DFT results

Crystal & Space group & System & Theory & Remark & Substitution energy [eV] \\
\hline
Ag$_2$HgI$_4$ & P$\bar{4}$2m & Al incorporated on the Hg sublattice, sublattice concentration 1/4 & vdW-DF2 & doubtful: it includes the strain energy of another functional's geometry & -1.53 \\